Calculated properties

At the r²SCAN with spin–orbit coupling level, hole carriers in rhombohedral ordered Sn0.8Ge0.2Te0.8Se0.2 (R3m) (remark: The undoped crystal's own electrons and holes change the coefficient by 10 μV/K or more up to 10¹⁸ per cm³ at 300 K, up to 10¹⁹ at 600 K and up to 10²⁰ at 900 K, and the second set's often at heavier doping and lower temperature too. Those values, of which some even have their sign reversed, hang on the gap, and on giving electrons and holes the same relaxation time. r2SCAN usually makes a gap too narrow. HSE06 gives these bands a gap of 0.17 eV) shows a highest power factor over relaxation time (300 K) of 15 ×10¹⁰ W/(m K² s), a highest power factor over relaxation time (600 K) of 46 ×10¹⁰ W/(m K² s) and a highest power factor over relaxation time (900 K) of 80 ×10¹⁰ W/(m K² s).

At the r²SCAN with spin–orbit coupling level, tetragonal NiPt2Ag (P4/mmm) shows a magnetic anisotropy constant of -6.45 MJ/m³ and a magnetic anisotropy energy of -2.4 meV per magnetic atom.

At the r²SCAN level, Zr4FePt (I422) shows a field gradient Vzz (Fe) of -0.86 ×10²¹ V/m².

At the HSE06 with spin–orbit coupling level, electrons in As2Se3 (P-1) shows a highest power factor over relaxation time (900 K) of 25 ×10¹⁰ W/(m K² s).

According to HSE06, Sm5Ir2O12 (C2/m) (remark: 4f levels left out) has a calculated least direct gap of 0.95 eV.

At the r²SCAN+rVV10 with HSE06 band edges level, a S substitutional on F (S_F) in monoclinic C8H4F3N (P2_1/c) (Wyckoff position 4e at (0.2, 0.61, 0.25), chemical potentials fixed by the host's decomposition products) shows a formation energy with Fermi level at valence band top (charge +1) of 0.63 eV.

According to r²SCAN, NiSnOS (P-1) has a mean electron effective mass of 1.10 electron masses.

According to r²SCAN with HSE06 band edges, Fe on Mg's site in MgCrO4 (Cmcm) (remark: further charges may be stable) has a transition level above valence band (+2/+1) of 0.23 eV.

At the HSE06 with spin–orbit coupling level, n-type carriers in monoclinic BaAgVS4 (P2_1/m) shows a highest power factor over relaxation time (300 K) of 8.7 ×10¹⁰ W/(m K² s), a highest power factor over relaxation time (600 K) of 19 ×10¹⁰ W/(m K² s) and a highest power factor over relaxation time (900 K) of 25 ×10¹⁰ W/(m K² s).

According to r²SCAN with HSE06 band edges, Ca on Na's site in NaCaSiO3(OH) (P21) (in the growth that favours it most) has a formation energy with Fermi level at valence band top (charge -1) of 7.13 eV.

At the r²SCAN level, Cu2ZnSiTe2S2 (C2) shows a rms displacement along one axis at 298 K (Cu) of 0.123 Å, a rms displacement along one axis at 298 K (Zn) of 0.112 Å, a rms displacement along one axis at 298 K (Si) of 0.087 Å, a rms displacement along one axis at 298 K (Te) of 0.092 Å and a rms displacement along one axis at 298 K (S) of 0.093 Å.

At the r²SCAN level, Ba3Fe2O7 (I4/mmm) shows a Curie Weiss temperature of 639 K.

At the r²SCAN with spin–orbit coupling level, CrZrSnO6 (P42nm) shows an orbital moments (spins along a, Cr) of -0.030 μB.

At the r²SCAN with spin–orbit coupling level, Ti2Co4GaGe (R-3m) shows a magnetic anisotropy constant of 0.0013 MJ/m³ and a magnetic anisotropy energy of 0.0002 meV per magnetic atom.

According to r²SCAN shifted to the HSE06 gap, CaGeIrO5 (C2/c) has a direct absorption at 589 nm of 53 per μm.

At the r²SCAN level, monoclinic Sr8Pd2Au (C2/m) shows a quadrupole coupling size (Au) of 113 MHz and a highest NQR line (Au) of 60.4 MHz.